[DFT-r2SCAN] ScSbO4 (I-4, tetragonal): softest optical mode frequency at q = 0 (negative if unstable) = 54.75 cm-1
[PET-MAD-S 1.6 (machine-learned potential)] ZnLa2P2Te (P-6m2, hexagonal), (0001) plane strained biaxially by +1.5%: softest optical mode frequency at q = 0 (negative if unstable) = 31.13 cm-1
[DFT-PBEsol] K5LiSe3 (P-62m): softest optical mode frequency at q = 0 (negative if unstable) = 30.74 cm-1
[DFT-PBEsol] GaAlNP (P3m1, trigonal): softest optical mode frequency at q = 0 (negative if unstable) = 108.5 cm-1
[SevenNet-l3i5 (machine-learned potential)] C15 MgCu2, at 15 GPa: softest optical mode frequency at q = 0 (negative if unstable) = 83.38 cm-1
[DFT-r2SCAN] tetragonal perovskite potassium metaniobate, uniaxial [110] strain of -1.5%: softest optical mode frequency at q = 0 (negative if unstable) = -70.27 cm-1, average electronic part of the relative permittivity = 4.997, direction-averaged n(0) = 2.236 [observed: unstrained KNbO3 (Amm2): electronic permittivity = 4.5 (single crystal, at 1060 nm, square of refractive index at 1.06 um), refractive index = 2.23]
[RPBE] SnPbGe2 (P-4m2, tetragonal): softest optical mode frequency at q = 0 (negative if unstable) = 40.47 cm-1
[PET-MAD-S 1.6 (machine-learned potential)] GeSi5C5Sn (Pm, monoclinic): softest optical mode frequency at q = 0 (negative if unstable) = 83.90 cm-1
[SevenNet-l3i5 (machine-learned potential)] B2 TiRu (Pm-3m), -0.8% biaxial strain in the (110) plane: softest optical mode frequency at q = 0 (negative if unstable) = 146.9 cm-1
[DFT-PBE] Zn2SeTe (P-4m2, tetragonal), under uniaxial strain of +2% in the [110] direction, other dimensions fixed: softest optical mode frequency at q = 0 (negative if unstable) = 53.55 cm-1
[optB88-vdW] chalcopyrite cadmium germanium diarsenide: softest optical mode frequency at q = 0 (negative if unstable) = 35.18 cm-1
[DFT-PBE] ScGaN2 (R-3m, rhombohedral): softest optical mode frequency at q = 0 (negative if unstable) = 53.03 cm-1, average electronic part of the relative permittivity = 9.861
[MACE-MPA-0 (machine-learned potential)] WMo (Cmme), -1% biaxial strain in the (010) plane: softest optical mode frequency at q = 0 (negative if unstable) = 109.3 cm-1
[r2SCAN+D3(BJ)] AgNO2 (Imm2), -1.2% uniaxial strain along [100]: softest optical mode frequency at q = 0 (negative if unstable) = 36.27 cm-1
[AM05] SnGeO4 (Cmmm), +0.5% uniaxial strain along [100]: softest optical mode frequency at q = 0 (negative if unstable) = 60.86 cm-1
[PET-MAD-S 1.6 (machine-learned potential)] zirconium disilicide (ZrSi2) (Fddd, orthorhombic): softest optical mode frequency at q = 0 (negative if unstable) = 156.4 cm-1
[PET-OMAD-S (machine-learned potential)] Zn7SSe6 (Imm2, orthorhombic): softest optical mode frequency at q = 0 (negative if unstable) = 40.33 cm-1
[vdW-DF-C09] Sn3SSe2 (P-3m1, trigonal), at 3 GPa: softest optical mode frequency at q = 0 (negative if unstable) = 71.10 cm-1
[DFT (LDA)] magnesium germanium nitride (MgGeN2) (R3m, rhombohedral), (0001) plane strained biaxially by -2% (remark: doubtful): softest optical mode frequency at q = 0 (negative if unstable) = 154.4 cm-1
[DFT-PBE] monoclinic argentic oxide, (001) plane strained biaxially by +1.6%: softest optical mode frequency at q = 0 (negative if unstable) = 50.85 cm-1
[PW91] YPtSb (F-43m): softest optical mode frequency at q = 0 (negative if unstable) = 121.6 cm-1
[r2SCAN+rVV10] titanium disulphide (TiS2) (P-3m1, trigonal), (0001) plane strained biaxially by +1.2%: softest optical mode frequency at q = 0 (negative if unstable) = 140.7 cm-1
[DFT-PBE] sodium auride (NaAu) (Fd-3m, cubic), at the lattice parameters of NaIn: softest optical mode frequency at q = 0 (negative if unstable) = -28.10 cm-1
[GFN1-xTB (tight binding)] fluorite-type CoSi2 (Fm-3m), +2.4% uniaxial strain along [111]: softest optical mode frequency at q = 0 (negative if unstable) = 295.6 cm-1